We ran MACE-MPA-0+D3(BJ) (machine-learned potential) on InGaAlAs3 (space group P3m1) (remark: without LO-TO splitting) and found that its highest optical phonon frequency at Γ is 347 cm⁻¹. When MoPtNi (space group Imm2) is calculated with PET-OMat-S (machine-learned potential) (remark: without LO-TO splitting), the highest optical phonon frequency at Γ is 214 cm⁻¹. We ran DFT-PBEsol on CoCuSn2 (space group P-3m1) (remark: without LO-TO splitting) and found that its highest optical phonon frequency at Γ is 249 cm⁻¹. We ran DFT-PBEsol on RuCuAl4 (space group I422) (remark: without LO-TO splitting) and found that its highest optical phonon frequency at Γ is 367 cm⁻¹. When Li2VAlO4 (space group Pmmn) is calculated with PET-OMat-S (machine-learned potential) (remark: without LO-TO splitting), the highest optical phonon frequency at Γ is 732 cm⁻¹. When MoPb2 (space group P6422) is calculated with DFT-PBEsol (remark: without LO-TO splitting), the highest optical phonon frequency at Γ is 156 cm⁻¹. We ran MACE-MPA-0 (machine-learned potential) on WGeSi (space group Ibam) (remark: without LO-TO splitting) and found that its highest optical phonon frequency at Γ is 353 cm⁻¹. We ran DFT-PBEsol on TaNb4N5 (space group I4/m) (remark: without LO-TO splitting) and found that its highest optical phonon frequency at Γ is 644 cm⁻¹. We ran DFT-PBEsol on VFe2Co (space group P4/mmm) (remark: doubtful; without LO-TO splitting) and found that its highest optical phonon frequency at Γ is 289 cm⁻¹. We ran PET-OMat-S (machine-learned potential) on TiNbSi2 (space group Immm) (remark: without LO-TO splitting) and found that its highest optical phonon frequency at Γ is 386 cm⁻¹. When CuGaSSe (space group Cc) is calculated with DFT-PBE (remark: without LO-TO splitting), the highest optical phonon frequency at Γ is 315 cm⁻¹. When Bi3SbS3Te3 (space group Cm) is calculated with PET-OMat-S (machine-learned potential) (remark: without LO-TO splitting), the highest optical phonon frequency at Γ is 228 cm⁻¹. When copper aluminum ditelluride (space group R-3m) is calculated with SevenNet-l3i5 (machine-learned potential) (remark: without LO-TO splitting), the highest optical phonon frequency at Γ is 238 cm⁻¹. When HfNbS4 (space group P2/m) is calculated with PBE+D3(BJ) (remark: without LO-TO splitting), the highest optical phonon frequency at Γ is 363 cm⁻¹. When ordered PdGe0.5Si0.5 (space group Pmn21) is calculated with SevenNet-0 (machine-learned potential) (remark: without LO-TO splitting), the highest optical phonon frequency at Γ is 318 cm⁻¹. When ZnAl3C3 (space group R3m) is calculated with PET-OMat-S (machine-learned potential) (remark: without LO-TO splitting), the highest optical phonon frequency at Γ is 701 cm⁻¹.